Simulation summary

O vacancy with added H near the amorphous Al2O3/amorphous SiO2 interface, 5.2 Å deep in a-Al2O3, measured from interface 1
functional: TASK
remark: one site in one model; a metastable level in HSE06; the same calculation in HSE06 missed its lab check
(0/-1) charge transition level above the VBM of amorphous Al2O3: 4.09 eV